First-principles data

HSE06 gives Pb2Sn2SeSTe2 (space group P2/m) (remark: doubtful: it includes the strain energy of another functional's geometry) a mixing energy relative to PbSnSeTe and PbSnSTe in the P2/m structure of 5.716 meV per atom.